Simulation summary

Compound, Case, Theory, Remark, Mean d(M–F_2c) at the surface [Å], Mean Bader charge qB of μ_2-F at the surface [e], Mean d(M–F_3c) at the surface [Å], Mean Bader charge qB of μ_3-F at the surface [e], Average metal–OH bond length of surface μ_3-OH [Å], Average q_Bader of surface OH bound to 3 cations [e]
8-cation-layer free-standing (100) slab of NaCl-type MgO (Fm-3m), "2×2 slab model with a 35 Å² cross section, 4 HF added to each of its two faces", r2SCAN+rVV10, not checked against measurements, 1.92, -0.87, 2.00, -0.88, 2.04, -0.83